Task: estimate the HSE06 hybrid DFT result for the (100) CsGaSe2 surface [C2/c, No. 15] (10.5 Å thick film).
Answer: CBM depth below vacuum 2.4 eV

Q: What does HSE06 hybrid DFT give for the (100) ordered Hg0.6Zn0.4Te surface [Imm2, No. 44] (4.5 Å thick film)?
A: The CBM depth below vacuum is 3.3 eV.

Q: What does HISS+SOC give for the (010) Sr2Cu2HfSe5 surface [C2/m, No. 12] (8.0 Å thick film)?
A: The CBM depth below vacuum is 2.9 eV.

Task: estimate the GGA-PBEsol result for the (100) TlInF3 surface [I4/mmm, No. 139] (4.3 Å thick film).
Answer: CBM depth below vacuum 3.2 eV

Task: estimate the MS2 result for the (10-10) MgCd2Se3 surface [P-3m1, No. 164] (10.3 Å thick film).
Answer: CBM depth below vacuum 4.4 eV

Task: estimate the HSE06 hybrid DFT result for a nanosheet of Ge8Se3STe4 (remark: doubtful).
Answer: CBM depth below vacuum 3.4 eV

Q: What does DFT-LDA give for the (010) HfSiC2 surface [Pmc21, No. 26] (6.2 Å thick film)?
A: The CBM depth below vacuum is 3.9 eV.

Q: What does GGA-PBEsol give for the (010) SrZnO2 surface [Pnma, No. 62] (8.3 Å thick film)?
A: The CBM depth below vacuum is 2.7 eV.

Task: estimate the r2SCAN meta-GGA result for a (110) film of Fr2Se (about 15 Å thick, with K for the outermost Fr).
Answer: CBM depth below vacuum 2.2 eV

Task: estimate the DFT-LDA result for a sheet of Sn2ZnO3 [Pmn21] (1 layer).
Answer: CBM depth below vacuum 3.6 eV

Q: What does HSE06 hybrid DFT give for the (001) Ba2PbF6 surface [Immm, No. 71] (12.8 Å thick film)?
A: The CBM depth below vacuum is 0.5 eV.

Task: estimate the DFT-LDA result for a nanosheet of ScBi2SbSe6 (remark: doubtful).
Answer: CBM depth below vacuum 5.1 eV